Computed values

| compound | symmetry | system | theory | remark | defect formation energy [eV] |
|---|---|---|---|---|---|
| orthorhombic Sn2CdPbSe4 | Pmmm, no. 47 | Pb_{Se}^{0} (next to 2 Cd and 4 Sn), 32-atom host supercell, chemical potentials taken from the elemental phases | SevenNet-l3i5 (machine-learned potential) | - | 2.13 |
| rhombohedral ordered In0.25Al0.75P0.75As0.25 | R3m, no. 160 | Vac_{P}^{0} (next to 1 Al and 3 In), 32-atom host supercell, chemical potentials taken from the elemental phases | BLYP | doubtful: it includes the strain energy of another functional's geometry | 1.75 |
| orthorhombic IrTiO4 | Pmn2_1, no. 31 | Ir_{Ti}^{0}, 48-atom host supercell, chemical potentials taken from the elemental phases | DFT (PBEsol) | - | 6.66 |
| Ba6Au2Al | Fmmm | neutral Ba vacancy (9-fold site), 27-atom cell, from the pure elements | DFT (PBEsol) | - | 1.06 |
| tetragonal Ga5Pd | I4/mcm, no. 140 | N_{i}^{0}, supercell size: 24 atoms, chemical potential limit: Pd-rich | rSCAN | doubtful: it includes the strain energy of another functional's geometry | 0.61 |
| Mg3CdZn2O6 | C222 | neutral Zn vacancy, 48-atom cell, from the pure elements | optB88-vdW | doubtful: it includes the strain energy of another functional's geometry | 6.23 |
| monoclinic ordered Cd0.5Hg0.5S0.25Se0.75 | Pm, no. 6 | Vac_{Cd}^{0} (next to 1 S and 3 Se), 32-atom host supercell, chemical potentials taken from the elemental phases | r²SCAN+SOC | doubtful: it includes the strain energy of another functional's geometry | 3.46 |
| orthorhombic ordered W0.5Mo0.5S1.5Se0.5 | Imm2, no. 44 | Vac_{W}^{0}, 24-atom host supercell, chemical potentials taken from the elemental phases | HSE06+D3(BJ) | doubtful: it includes the strain energy of another functional's geometry | 6.11 |
| In6Al2P5As3 | P1 | neutral As vacancy (next to 1 Al and 3 In), 32-atom cell, from the pure elements | DFT-LDA | doubtful: it includes the strain energy of another functional's geometry | 3.00 |
| triclinic GaIn4BAs6 | P1, no. 1 | Vac_{In}^{0} (site 2 of 4), 36-atom host supercell, chemical potentials taken from the elemental phases | HSE06 hybrid DFT | doubtful: it includes the strain energy of another functional's geometry | 3.47 |
| hexagonal CdKCO3F | P-6c2, no. 188 | Vac_{O}^{0}, 42-atom host supercell, chemical potentials taken from the elemental phases | SevenNet-l3i5 (machine-learned potential) | - | 3.95 |
| tetragonal Ir2Ru7Nb3 | P-4m2, no. 115 | Vac_{Ru}^{0} (site 4 of 4), 48-atom host supercell, chemical potentials taken from the elemental phases | MS-B86bl | doubtful: it includes the strain energy of another functional's geometry | 2.63 |
| RaCd2P2 | I4/mmm | neutral Cd vacancy, 25-atom cell, from the pure elements | HSE06 hybrid DFT | doubtful: it includes the strain energy of another functional's geometry | 2.09 |
| rhombohedral Ga4Pd2RhBa | R-3m, no. 166 | Vac_{Ga}^{0} (13-fold site), 32-atom host supercell, chemical potentials taken from the elemental phases | HSE06 hybrid DFT | doubtful: it includes the strain energy of another functional's geometry | 1.62 |
| monoclinic ThCaRb2Se4 | P2/m, no. 10 | Vac_{Rb}^{0} (site 1 of 2), 32-atom host supercell, chemical potentials taken from the elemental phases | r2SCAN meta-GGA | - | 3.58 |
| rhombohedral Ga3Co2Fe3 | R3m, no. 160 | Co_{Ga}^{0} (site 3 of 3), 48-atom host supercell, chemical potentials taken from the elemental phases | vdW-DF2 | doubtful: it includes the strain energy of another functional's geometry | 0.10 |
| trigonal ordered Cd0.875Hg0.125Se | P3m1, no. 156 | Vac_{Cd}^{0} (site 3 of 7), 48-atom host supercell, chemical potentials taken from the elemental phases | DFT (PBEsol) | - | 3.16 |
| rhombohedral Te2Se | R3m, no. 160 | Vac_{Se}^{0}, supercell size: 48 atoms, chemical potential limit: Te-rich | r²SCAN+D3(BJ) | - | 0.99 |
| Ga3B2P5 | R3m | neutral B vacancy (site 2 of 2), 30-atom cell, from the pure elements | rMS-RPBEl | doubtful: it includes the strain energy of another functional's geometry | 1.95 |
| tetragonal GaZn3Au4Ba2 | P-4m2, no. 115 | Vac_{Zn}^{0} (4-fold site), 30-atom host supercell, chemical potentials taken from the elemental phases | mBEEF | doubtful: it includes the strain energy of another functional's geometry | 0.58 |
| cubic PdFe4Nb | F-43m, no. 216 | Fe_{Pd}^{0}, 24-atom host supercell, chemical potentials taken from the elemental phases | r2SCAN meta-GGA | - | 0.47 |
| Cs2SeCl6 | Fm-3m | neutral Se vacancy, 36-atom cell, from the pure elements | MACE-MPA-0 (machine-learned potential) | - | 4.12 |
| rhombohedral Ba2NH | R3m, no. 160 | Vac_{H}^{0}, 28-atom host supercell, chemical potentials taken from the elemental phases | r2SCAN meta-GGA | - | 1.02 |
| cubic AlScYMg | F-43m, no. 216 | Y_{Al}^{0}, 32-atom host supercell, chemical potentials taken from the elemental phases | MACE-MPA-0 (machine-learned potential) | - | 2.22 |